rock-salt BaS, +2.4% biaxial strain parallel to (001), zero out-of-plane strain
functional: PBEsol
strain energy per atom: 11.86 meV per atom
half-trace of the in-plane stress tensor (compression negative): 2.484 GPa